{"formula": "fluorine impurity at the CSL Σ9 (221)[1-10] symmetric tilt boundary in fcc copper", "case": "substitutional at the most open Cu site, one solute per 0.77 nm²", "xc": "r2SCAN", "remark": "this method missed its lab check", "energy of the segregated solute minus that of the solute on a substitutional site in bulk Cu [eV]": -0.73}